DFT results

We ran HSE06-D3(BJ)//r2SCAN+rVV10 on the etch step (*Si)3Si• + Br2(g) → (*Si)3SiBr + Br(g) (the dangling bond taking Br from Br2) on Si(111), with one F on each top Si atom (1.15 nm² cell) (remark: not checked against measurements; without the halogen atom's spin-orbit coupling) and found that its adsorption energy before reaction (negative if bound) is -0.49 eV, its energy change of reaction, separated reactants to products after desorption is -1.43 eV and its reaction energy before product desorption, relative to the separated reactants is -1.65 eV.
When the etch step (*O)2SiF2 + CH3F(g) → (*O)SiF3 + *OCH3 (CH3F breaking the Si-O back bond; once the site has reacted with 1 HF) on α-cristobalite SiO2(101) with 4.9 single silanols per nm² (1.63 nm² cell) is calculated with HSE06-D3(BJ)//r2SCAN+rVV10 with a CCSD(T) cluster correction (remark: not checked against measurements), the reactant adsorption energy (negative if bound) is -0.42 eV and the energy of reaction (infinitely separated reactants to product) is -0.26 eV.